- cleavage of the Si-H bond of Si(GeH3)3-H (a cluster model of SiGe) by HF2⁻ with NH4⁺ in aqueous solution, 3 extra explicit H2O, [preassociated etchant] = 1 M, associative mechanism: ωB97M-V/SMD//B3LYP-D4 (remark: this method missed its lab check; the change with temperature is unreliable) Gibbs free energy of activation ΔG‡ at 80 °C for the greatest climb from the reactants or any previously reached minimum 98.2 kJ/mol, log10 of the per-bond transition state theory rate in s⁻¹ at 80 °C with 1 M preformed etchant complex -1.7
- the aqueous cleavage of the Ge-O bond of GeH(GeH3)2-OH (a cluster model of germanium) by water, 3 further explicit waters, in pure water, associative path: ωB97M-V/SMD//B3LYP-D4 (remark: this method missed its lab check; the change with temperature is unreliable) Gibbs free energy of activation ΔG‡ at 80 °C for the greatest climb from the reactants or any previously reached minimum 110.4 kJ/mol, log10 of the reaction rate per bond in 1/s from the Eyring equation for pure water at 80 °C -3.5, Gibbs free energy of activation ΔG‡ at 160 °C for the greatest climb from the reactants or any previously reached minimum 123.5 kJ/mol, log10 of the reaction rate per bond in 1/s from the Eyring equation for pure water at 160 °C -1.9
- water-induced splitting of the Si–N linkage of Si(NH2)3-NH2 (a molecular model of silicon nitride) in aqueous media, etchant at 1 mol/L, no additional explicit waters, associative path: ωB97M-V/SMD//B3LYP-D4 (remark: this method missed its lab check; the change with temperature is unreliable; ωB97M-V's Si-N barriers are far below those from measured etch rates) Gibbs free energy of activation ΔG‡ at 80 °C for the greatest climb from the reactants or any previously reached minimum 102.1 kJ/mol, log10 of the reaction rate per bond in 1/s from the Eyring equation for pure water at 80 °C -2.2, Gibbs free energy of activation ΔG‡ at 160 °C for the greatest climb from the reactants or any previously reached minimum 109.0 kJ/mol, log10 of the reaction rate per bond in 1/s from the Eyring equation for pure water at 160 °C -0.2
- water-induced Si–C bond rupture facilitated by aqueous NH3 in the organosilicate low-k model compound Si(OH)2F-CH3, microsolvated by 3 extra waters, 1 mol/L etchant, associative route: ωB97M-V/SMD//B3LYP-D4 (remark: this method missed its lab check; the change with temperature is unreliable) Gibbs free energy of activation ΔG‡ at 80 °C for the greatest climb from the reactants or any previously reached minimum 164.7 kJ/mol, per-bond log10 TST rate (rate in s⁻¹) for 1 M etchant at T = 80 °C -11.5
- the aqueous cleavage of the Si-Ge bond of SiH2(GeH3)-GeH3 (a cluster model of SiGe) by F⁻, no further explicit waters, etchant at 1 mol/L, associative path: ωB97M-V/SMD//B3LYP-D4 (remark: this method missed its lab check; the change with temperature is unreliable; rough, as its top isn't a saddle; with so few waters the barrier may be far off; ωB97M-V's barriers for Ge and SiGe are far above those from measured etch rates) Gibbs free energy of activation ΔG‡ at 80 °C for the greatest climb from the reactants or any previously reached minimum 24.7 kJ/mol, per-bond log10 TST rate (rate in s⁻¹) for 1 M etchant at T = 80 °C 9.2
- SiF3-SiH(SiH3)2 + CH3CO3H reaction (aqueous Si-Si oxidation, cluster model of Si), microsolvated by 3 additional H2O, c(etchant) = 1 mol/L, oxidation in multiple steps: ωB97M-V/SMD//B3LYP-D4 (remark: this method missed its lab check; the change with temperature is unreliable) Gibbs free energy of activation ΔG‡ at 80 °C for the greatest climb from the reactants or any previously reached minimum 60.3 kJ/mol, per-bond log10 TST rate (rate in s⁻¹) for 1 M etchant at T = 80 °C 4.0
- aqueous cleavage of the Si-H bond of Si-H on the dimer of a nine-atom cage cut from Si(100) and capped with H (a cluster model of silicon) by acid hydrolysis with H3O⁺, direct mechanism with no adduct intermediate, 3 additional explicit waters, etchant concentration 1 mol/L: ωB97M-V/SMD//B3LYP-D4 (remark: this method missed its lab check; the change with temperature is unreliable; probably too high, as the hydronium must stay beside the bond) Gibbs free energy of activation ΔG‡ at 80 °C for the greatest climb from the reactants or any previously reached minimum 186.0 kJ/mol, per-bond log10 TST rate (rate in s⁻¹) for 1 M etchant at T = 80 °C -14.6, Gibbs free energy of activation ΔG‡ at 160 °C for the greatest climb from the reactants or any previously reached minimum 201.4 kJ/mol, per-bond log10 TST rate (rate in s⁻¹) for 1 M etchant at T = 160 °C -11.3
- the aqueous cleavage of the Ge-Si bond of Ge(SiH3)(OH)2-SiH3 (a cluster model of SiGe) by OH⁻, 6 further explicit waters, etchant at 1 mol/L, associative path: ωB97M-V/SMD//B3LYP-D4 (remark: this method missed its lab check; the change with temperature is unreliable; ωB97M-V's barriers for Ge and SiGe are far above those from measured etch rates) Gibbs free energy of activation ΔG‡ at 80 °C for the greatest climb from the reactants or any previously reached minimum 80.1 kJ/mol, per-bond log10 TST rate (rate in s⁻¹) for 1 M etchant at T = 80 °C 1.0
- rupture of the silicon–carbon bond of the low-k organosilicate model compound Si(OH)2F-CH3 by H3PO4 in an aqueous medium, microsolvated by 3 extra waters, 1 mol/L etchant, associative route: ωB97M-V/SMD//B3LYP-D4 (remark: this method missed its lab check; the change with temperature is unreliable) Gibbs free energy of activation ΔG‡ at 80 °C for the greatest climb from the reactants or any previously reached minimum 182.7 kJ/mol, per-bond log10 TST rate (rate in s⁻¹) for 1 M etchant at T = 80 °C -14.2, Gibbs free energy of activation ΔG‡ at 160 °C for the greatest climb from the reactants or any previously reached minimum 200.9 kJ/mol, per-bond log10 TST rate (rate in s⁻¹) for 1 M etchant at T = 160 °C -11.3
- aqueous Si–O scission in a SiF3-OSiH3 cluster used to model SiO2 (H2O as the attacking species, H2PO4⁻ as the assisting anion), microsolvated by 3 extra waters, 1 mol/L etchant, associative route: ωB97M-V/SMD//B3LYP-D4 (remark: this method missed its lab check; the change with temperature is unreliable; another of the molecules may react from a side branch more easily) Gibbs free energy of activation ΔG‡ at 80 °C for the greatest climb from the reactants or any previously reached minimum 47.7 kJ/mol, per-bond log10 TST rate (rate in s⁻¹) for 1 M etchant at T = 80 °C 5.8, Gibbs free energy of activation ΔG‡ at 160 °C for the greatest climb from the reactants or any previously reached minimum 58.1 kJ/mol
- reaction in water of the H2F3⁻ anion with the silicon nitride model compound Si(NH2)(OH)2-N(SiH3)2 to break the Si–N bond, microsolvated by 3 extra waters, 1 mol/L etchant, associative route: ωB97M-V/SMD//B3LYP-D4 (remark: this method missed its lab check; the change with temperature is unreliable; probably overstates the barrier, as another protonated group would leave first; ωB97M-V's Si-N barriers are far below those from measured etch rates) Δ‡G at 80 °C (greatest increase from the reactants or any preceding local minimum, counting those off the path) 34.0 kJ/mol, per-bond log10 TST rate (rate in s⁻¹) for 1 M etchant at T = 80 °C 7.8
- Si-H bond of SiF3-H cleaved by HF with H3O⁺ in water, 3 extra explicit H2O, [preassociated etchant] = 1 M, associative mechanism: ωB97M-V/SMD//B3LYP-D4 (remark: this method missed its lab check; the change with temperature is unreliable) Gibbs free energy of activation ΔG‡ at 80 °C for the greatest climb from the reactants or any previously reached minimum 81.8 kJ/mol, log10 of the per-bond transition state theory rate in s⁻¹ at 80 °C with 1 M preformed etchant complex 0.8